First-principles data

| Compound | Space group | System | Functional | Result |
|---|---|---|---|---|
| InMo₃O₆ | P2₁/m, No. 11 | - | r2SCAN+rVV10 | average volume per atom 14.1 Å^3/atom |
| wurtzite Ge₀.₅Si₀.₅ (101̄0) surface | - | slab: large | the study of adsorption in HSE06+D4 (starting from r2SCAN's structures) | CO adsorption energy (HSE06+D4) -0.68 eV |
| Na₂HfGeO₅ | P2₁/c, No. 14 | - | r2SCAN+rVV10 | incompressibility 108 GPa |
| Ti₂GaAl₄Ge (0 1 1) surface | Cmmm, No. 65 | slab: large | the study of adsorption in BEEF-vdW (on RPBE's structures) | Bayesian error estimate σ for the adsorption energy of hydrogen (BEEF-vdW) 0.07 eV; Bayesian error estimate σ for the adsorption energy of nitrogen (BEEF-vdW) 0.37 eV; BEEF-vdW ensemble uncertainty in the adsorption energy difference between H and N 0.33 eV |
| Zr₄SnB₂N₂ | P6₃mc, No. 186 | - | DFT-r2SCAN | average volume per atom 13.7 Å^3/atom |
| Cd₆ZnSb₂Te₄ | C2, No. 5 | - | G0W0 with spin-orbit coupling | calculated bandgap 0.86 eV |
| Ca6Cd2As2S5 | R-3m | - | an optimally tuned hybrid (PBE-based) | tuned fraction of short-range exact exchange 24.4 %; second central moment of the Wannier function used in the tuning procedure 3.93 Å² |
| Sr2GdRuO6 | P21/c | - | DFT-r2SCAN | average volume per atom 13.9 Å^3/atom |
| ScCu₁₄Al | Pmm2, No. 25 | - | DFT-r2SCAN | average volume per atom 12.2 Å^3/atom |
| KCr₆Te₈ | P3̄, No. 147 | - | DFT-r2SCAN | average volume per atom 26.7 Å^3/atom |
| ordered BeGe₀.₄Si₀.₆N₂ | Pna2₁, No. 33 | - | DFT-r2SCAN | incompressibility 224 GPa |
| ZnGaAsTe | Pmn2₁, No. 31 | - | DD-r2SCANH with spin-orbit coupling | excess of the smallest direct bandgap over the fundamental bandgap at the DD-r2SCANH level 0.00 eV |